DFT results

crystal & space group & system & method & Bader charge on Mn in the most stable configuration [e] & magnetic moment of the manganese atom in the minimum-energy configuration [μB] & defect-induced volume change upon relaxation, lowest-energy state [Å^3] & shortest Mn-C distance in the lowest-energy state [angstrom] & shortest Mn-Hf distance in the lowest-energy state [angstrom] \\
\hline
HfC & Fm-3m & Mn migration by the interstitial mechanism & r2SCAN meta-GGA & 0.65 & 2.34 & 18.7 & 1.95 & 2.36 \\